DFT results

crystal & space group & system & theory & density ρ [g/cm^3] & atomisation energy per atom [eV per atom] \\
\hline
Mg$_{5}$Nb$_{2}$O$_{10}$ & P$\bar{1}$, no. 2 & NSP calculation & DFT (r2SCAN) & 3.99 & 5.83 \\